Computed values

Ti<sub>2</sub>AlN (0001) (P6<sub>3</sub>/mmc)/ZnRh<sub>2</sub>O<sub>4</sub> (111) (Fd-3m) interface | r2SCAN+rVV10 (remark: this method failed a lab check: work of separation) | ideal work of separation: 3.94 J/m^2
ML MoSe<sub>2</sub>/Ta<sub>2</sub>Se | r2SCAN+rVV10 with HSE06 band edges (remark: this method failed a lab check: a barrier's change between two contacts, against spectra) | electron Schottky barrier: 0.275 eV | hole Schottky barrier: 1.53 eV
Mn<sub>3</sub>Zn in contact with a-HfO<sub>2</sub> | DFT (r2SCAN) (remark: a learned potential made the glass) | vacuum work function of the electrode cleaved from the insulator: 4.06 eV | unrelaxed work of separation: 1.55 J/m^2
InGaAs (In content 75%)/In<sub>0.5</sub>Al<sub>0.375</sub>Ga<sub>0.125</sub>As heterostructure, coherently strained to (001)-oriented In<sub>0.5</sub>Al<sub>0.5</sub>As | HSE06 + spin-orbit coupling | electron barrier from In<sub>0.75</sub>Ga<sub>0.25</sub>As into In<sub>0.5</sub>Al<sub>0.375</sub>Ga<sub>0.125</sub>As: 0.483 eV | hole barrier from In<sub>0.75</sub>Ga<sub>0.25</sub>As into In<sub>0.5</sub>Al<sub>0.375</sub>Ga<sub>0.125</sub>As: 0.276 eV | calculated band gap of In<sub>0.75</sub>Ga<sub>0.25</sub>As: 0.450 eV | calculated band gap of In<sub>0.5</sub>Al<sub>0.375</sub>Ga<sub>0.125</sub>As: 1.21 eV
Sb (0001) (R-3m)/CaGe<sub>2</sub>O<sub>5</sub> (10-1) (P-1) interface | r2SCAN+rVV10 | shortest nearest-neighbour distance across the interface: 2.53 angstrom | interface dipole barrier: 1.33 eV
Cmcm AgCuS(110) on Fd-3m C(100), fit 2 | r2SCAN+rVV10 with HSE06 band edges | hole barrier from AgCuS into C: 0.688 eV | electron barrier from C into AgCuS: -3.49 eV
Al (111) (Fm-3m)/Ta<sub>2</sub>C (0001) (P-3m1) interface, coincidence cell 4 | r2SCAN+rVV10 | ideal work of separation: 4.09 J/m^2 | shortest nearest-neighbour distance across the interface: 2.63 angstrom | Φ(Al) − Φ(Ta<sub>2</sub>C): -0.972 eV
CuInS<sub>2</sub> (110) (I-42d) with a KLaS<sub>2</sub> (10-11) (R-3m) overlayer | r2SCAN+rVV10 with HSE06 band edges | hole barrier from KLaS<sub>2</sub> into CuInS<sub>2</sub>: -1.16 eV | electron barrier from CuInS<sub>2</sub> into KLaS<sub>2</sub>: 1.10 eV
I4/mmm Ba2SnO4(001) on Pm-3m BaSnO3(100) | r2SCAN+rVV10 | ideal work of separation: 2.88 J/m^2 | shortest nearest-neighbour distance across the interface: 2.06 angstrom | interface dipole barrier: -1.99 eV
HoAs (100) (Fm-3m)/HfB<sub>2</sub> (10-11) (P6/mmm) interface | r2SCAN+rVV10 | ideal work of separation: 1.76 J/m^2 | shortest nearest-neighbour distance across the interface: 2.14 angstrom | Φ(HoAs) − Φ(HfB<sub>2</sub>): -0.370 eV
I4/mmm In(001) on I4/m Nb4N5(100), fit 3 | r2SCAN+rVV10 | ideal work of separation: 1.33 J/m^2 | shortest nearest-neighbour distance across the interface: 2.39 angstrom | Φ(In) − Φ(Nb<sub>4</sub>N<sub>5</sub>): 0.898 eV
Sc<sub>3</sub>InN (110) (Pm-3m)/Au (111) (Fm-3m) interface, coincidence cell 4 | r2SCAN+rVV10 | ideal work of separation: 2.90 J/m^2 | shortest nearest-neighbour distance across the interface: 2.65 angstrom | Φ(Sc<sub>3</sub>InN) − Φ(Au): -2.37 eV